DFT results

Nb5Mo (space group P4/mmm, tetragonal) by MACE-MPA-0 (machine-learned potential) -> energy of formation -0.04 eV per atom
MnZn (space group P4/mmm, tetragonal) by DFT (LDA) (remark: doubtful: it includes the strain energy of another functional's geometry) -> energy of formation 0.30 eV per atom
Bi2Ge3S3Te3 (space group R3m) by MS1 (remark: doubtful: it includes the strain energy of another functional's geometry) -> energy of formation -0.06 eV per atom
AgCu3Se2 (space group C2/m) by r2SCAN+SOC (remark: doubtful: it includes the strain energy of another functional's geometry) -> energy of formation -0.09 eV per atom